{"formula": "trigonal Lu₂YF₉", "sg": "#164", "case": "+1% [11-20] uniaxial strain", "xc": "DFT (PBEsol)", "energy relative to the unstrained cell [meV/atom]": 0.327, "uniaxial stress, positive in tension [GPa]": 1.288}
{"formula": "GeBiSbS₄", "case": "nanosheet, both in-plane lattice constants changed by +3.2%", "xc": "LAK", "remark": "doubtful", "ionization energy [eV]": 6.33}
{"formula": "tausonite (strontium titanium trioxide)", "case": "biaxially strained by -1% in the (001) plane", "xc": "GW (G0W0@PBE)", "calculated smallest direct gap [eV]": 3.600, "experimental value": "unstrained SrTiO3 (cubic perovskite, Pm-3m): smallest direct gap = 3.75 eV (Γ-Γ)"}
{"formula": "tetragonal Ta₂SiC", "sg": "#123", "xc": "DFT (PBE)", "elastic Debye temperature [K]": 430.1}
{"formula": "trigonal MgPb₂S₂Se", "sg": "#164", "xc": "DFT (PBEsol)", "remark": "doubtful: the gap is so narrow that the bands may be inverted", "electron effective mass [electron masses]": 0.25}
{"formula": "rhombohedral gadolinium orthoaluminate", "sg": "#167", "case": "+2% [1-100] uniaxial strain", "xc": "DFT (PBE)", "remark": "doubtful: the cells may differ in a second way, such as a distortion that only some of them made, so their differences needn't come from the stated change", "mean transverse strain [%]": -0.387}
{"formula": "cubic PtMg", "sg": "#198", "xc": "r²SCAN+rVV10", "density of states within about 0.2 eV of the Fermi level [states/eV per atom]": 0.384}
{"formula": "orthorhombic Mn₂OF₃", "sg": "#74", "xc": "PBE+U", "lattice constant a [Å]": 6.325, "lattice constant b [Å]": 6.984, "lattice constant c [Å]": 6.786}
{"formula": "trigonal TaSi₃C₄", "sg": "#156", "xc": "PET-MAD-S 1.6 (machine-learned potential)", "remark": "without LO-TO splitting", "highest zone-center phonon [cm⁻¹]": 846}
{"formula": "Ge3Si", "sg": "C2/m", "case": "+2% uniaxial strain along [001]", "xc": "HSE06 hybrid DFT", "calculated band gap [eV]": 0.83}
{"formula": "Cs2AgYI6", "sg": "P4/mmm", "xc": "r2SCAN meta-GGA", "calculated smallest direct gap [eV]": 2.063}
{"formula": "hexagonal tin(IV) oxide", "sg": "#180", "xc": "r2SCAN meta-GGA", "remark": "without LO-TO splitting", "highest zone-center phonon [cm⁻¹]": 923, "experimental value": "SnO2 (rutile, P42/mnm): highest zone-centre phonon = 782 cm⁻¹ (single crystal, B2g, Raman active)"}
{"formula": "vanadium(IV) sulfide", "case": "nanosheet", "xc": "PW91", "remark": "doubtful", "magnetic moment [μB per atom]": 0.06}
{"formula": "orthorhombic V₂TiHfO₈", "sg": "#44", "case": "biaxially strained by +1.6% in the (001) plane", "xc": "DFT-LDA", "density of states within about 0.4 eV of the Fermi level [states/eV per atom]": 0.383, "spin polarisation near the Fermi level [%]": 68.88, "largest spin moment on one atom [μB]": 0.744, "energy relative to the unstrained cell [meV/atom]": 6.372, "mean in-plane stress, positive in tension [GPa]": 6.392}
{"formula": "BiSbS3", "sg": "C2/m", "xc": "PBE+D3(BJ)", "density [g/cm³]": 5.896, "mean distance to the nearest neighbour [Å]": 2.569, "lattice constant a [Å]": 14.22, "lattice constant b [Å]": 3.842, "lattice constant c [Å]": 8.822, "β of the conventional cell [°]": 93.61}
{"formula": "monoclinic Sn₂Si₄C₅Ge", "sg": "#8", "case": "under +2.25% shear between [010] and [100]", "xc": "PET-OMAD-S (machine-learned potential)", "energy relative to the unstrained cell [meV/atom]": 1.842, "shear stress [GPa]": 1.920}